First-principles data

According to DFT-PBEsol, PbFI (P4/nmm) has an electron effective mass m* of 0.43 m_e.

At the PBE+D3(BJ) level, WMo3S8 (Pmm2) (-1% biaxial strain in the (010) plane) shows a theoretical lowest direct band-gap energy E_dir of 1.346 eV.